First-principles data

MnNi6In in P4/mmm, on the lattice of MnPd6In by WC -> magnetic moment 0.8 μB per atom
AgScBaSe$_3$ in P2$_1$/m, under biaxial strain of +1.6% in the (001) plane, other dimensions fixed by r2SCAN -> electron band mass 0.58 m_e
ScSb$_3$Se$_6$ in R-3m, ordering with R3m symmetry, 0% of pairs unlike by r²SCAN-L -> calculated band-gap energy 0.3 eV
BiTaO$_4$ (bismuth tantalate) in C2/m by HSE06+D3(BJ) (remark: doubtful: it includes the strain energy of another functional's geometry) -> formation energy from the elements -1.9 eV per atom
Cu$_2$AgRu in P2/m, with the lattice vectors of NiAgCu$_2$ by WC -> near-Fermi-level density of states (DOS, window half-width ≈ 0.2 eV) 0.666 states/eV per atom, average band velocity magnitude at E$_F$ 3.809 10⁵ m/s
In$_2$RuYb in Cmcm by rMS-RPBEl -> near-Fermi-level density of states (DOS, window half-width ≈ 0.2 eV) 0.372 states/eV per atom
TaNb5Ir2 in P-4m2 by HSE06 -> near-Fermi-level density of states (DOS, window half-width ≈ 0.2 eV) 0.266 states/eV per atom
Ag$_3$Na$_3$As$_2$ in R-3m, [1-100] axis strained uniaxially by +3.6% by PBEsol -> strain energy 2.869 meV per atom, axial stress under uniaxial loading (tensile positive) 1.155 GPa
SnAlPd$_2$ in P2$_1$/c, [001] axis strained uniaxially by -1.6% by BLYP -> near-Fermi-level density of states (DOS, window half-width ≈ 0.4 eV) 0.288 states/eV per atom
BaRhF$_6$ (barium hexafluororhodate(IV)) in R-3m by r2SCAN (remark: doubtful) -> formation energy from the elements -2.8 eV per atom
C$_6$H$_2$B$_2$Cl$_2$S$_4$ in P-1, at p = 2 GPa by optB88-vdW (remark: doubtful) -> hole effective mass (harmonic mean over directions) 2.170 m_e
TaAuLi$_2$Se$_2$S$_2$ in Fmm2, with the lattice vectors of Li$_2$AgTaSe$_2$S$_2$ by r²SCAN+SOC -> calculated smallest direct gap 1.107 eV
AgAu$_5$Sb in P4/mmm, under biaxial strain of -4.5% in the (100) plane, other dimensions fixed by SCAN+rVV10 -> near-Fermi-level density of states (DOS, window half-width ≈ 0.2 eV) 0.391 states/eV per atom, strain energy 74.02 meV per atom, mean in-plane stress (negative in compression) -15.39 GPa
VCu3 in P63/mmc by WC -> near-Fermi-level density of states (DOS, window half-width ≈ 0.2 eV) 0.916 states/eV per atom, maximum atom-resolved spin moment 1.692 μ_B
ZnHg2Te3 in Cmc21 by r²SCANh -> calculated smallest direct gap 0.712 eV
PdRuP in F-43m by r²SCAN+rVV10 -> formation energy from the elements -0.5 eV per atom
Ga3AlSe2S2 in P3m1, -1.2% uniaxial strain along [1-100] by HSE06+D3 -> cell volume per atom 23 Å^3/atom
SnAgCuAu in Ama2 by PET-OMat-S (machine-learned potential) -> cell volume per atom 18 Å^3/atom
RuCo$_3$Y$_2$Ge$_4$ in P-4m2 by PBEsol -> bulk elastic modulus 138 GPa
AlCo$_3$Rh$_3$Ta in Amm2, [001]–[010] shear strain: +2.25% by LDA -> near-Fermi-level density of states (DOS, window half-width ≈ 0.2 eV) 0.994 states/eV per atom
ZrAs$_2$O$_6$F$_2$ in P-3m1, [0001] axis strained uniaxially by +2.4% by GW (G0W0 from HSE06) -> calculated band-gap energy 7.5 eV
PtMnO$_4$ in C2/m by PBE0 -> calculated band-gap energy 2.9 eV
CSe$_2$ (carbon diselenide) in P-3m1 by r²SCAN+rVV10 -> near-Fermi-level density of states (DOS, window half-width ≈ 0.4 eV) 0.538 states/eV per atom, total energy with respect to the Pbcn structure 756.4 meV per atom
PdPt$_2$Ni$_2$Ru in P4/mmm, -1% isotropic strain within the (001) plane by r2SCAN -> near-Fermi-level density of states (DOS, window half-width ≈ 0.2 eV) 1.286 states/eV per atom, spin polarization ratio near the Fermi energy -45.53 %, maximum atom-resolved spin moment 0.830 μ_B
Hf$_3$Br$_2$Cl$_4$ in P3m1 by SevenNet-0+D3(BJ) (machine-learned potential) -> cell volume per atom 22 Å^3/atom
PbSrCu$_2$Lu$_2$Te$_6$ in Amm2 by r²SCAN+rVV10 -> formation energy from the elements -1.1 eV per atom
WMnS$_2$Se$_2$ in P-3m1 by r²SCAN+rVV10 -> formation energy from the elements -0.6 eV per atom
Ni$_4$BGe in P4/mmm, with the lattice vectors of Ni$_4$BSi by PET-OMat-S (machine-learned potential) -> bulk elastic modulus 226 GPa
ScTlCs$_2$Cl$_6$ in P4/mmm by LDA -> near-Fermi-level density of states (DOS, window half-width ≈ 0.2 eV) 0.165 states/eV per atom
YMgNO in Pca2$_1$, with the lattice vectors of MgLaNO by DSH -> calculated smallest direct gap 3.770 eV
NbZnF$_6$ in Fm-3m by TM (remark: doubtful: it includes the strain energy of another functional's geometry) -> formation energy from the elements -2.7 eV per atom
La2Pd2Tl in P4/mbm, at 3 GPa by MACE-MPA-0 (machine-learned potential) -> cell volume per atom 24 Å^3/atom